| crystal | symmetry | system | method | work function [eV] |
|---|---|---|---|---|
| (110)-oriented simple cubic BaBiO3 surface | - | - | DFT-PBEsol | 4.57 |
| (221)-oriented MnFeGa2 surface | P4/mmm | - | DFT-r2SCAN | 4.32 |
| In3GaBi4 | P-43m | (210) surface | r2SCAN+rVV10 | 4.25 |
| Y2Rh3Ga5 | Ibam | (130) surface | DFT-r2SCAN | 3.92 |
| (001)-oriented Pt5GaP surface | P4/mmm | - | DFT-r2SCAN | 5.62 |
| LiMg3Zn | Cmcm | (100) surface | DFT-r2SCAN | 3.88 |
| (001)-oriented NbPtSi surface | Pnma | - | DFT-r2SCAN | 4.51 |
| (100)-oriented SrRhBi surface | Pnma | - | DFT-r2SCAN | 3.87 |